{"formula": "regular Hf atom (as a self-trapping site) near the interface of amorphous HfO2 on amorphous SiO2", "case": "0.9 Å into the amorphous HfO2 from interface 2, at a site bonded to 5 O", "xc": "TASK", "remark": "one site in one model; shallow levels aren't counted", "stable charge across the gap of amorphous HfO2 [e]": 0.00}